compound; space group; system; method; result; measured
LiLuO2; I41/amd; -; HSE06; calculated minimum direct energy gap 5.769 eV; -
Mn4Co8Ge3Si; R-3m; -; PET-OMat-S (machine-learned potential); formation energy per atom -0.31 eV atom⁻¹; -
Heusler HfCo2Sn; Fm-3m; -; WC; "density of states N(E) averaged over approximately EF ± 0.4 eV 0.528 states/eV per atom; spin polarization P close to the Fermi level -12.39 %; largest on-site spin moment 1.000 μB"; -
Al2Se3; Pna21; at 6 GPa; GW (G0W0@r²SCAN); calculated minimum direct energy gap 1.814 eV; Al2Se3 (defect wurtzite, P63mc) at ambient pressure: band gap = 3.1 eV (300 K)